Simulation summary

- tetragonal KMg2SbP [P4/nmm, tetragonal]: rev-vdW-DF2 total magnetic moment per atom 0.00 μB per atom
- trigonal Li5C16F3 [P321, trigonal]: r2SCAN bulk modulus B 127 GPa
- hexagonal AlNbO3 [P-6m2, hexagonal], (0001) surface plane: r2SCAN (remark: may be polar) specific surface energy 1.79 J/m^2
- Ca4SnTe5 [I4/m]: r²SCAN+rVV10 average volume per atom 32.1 A^3/atom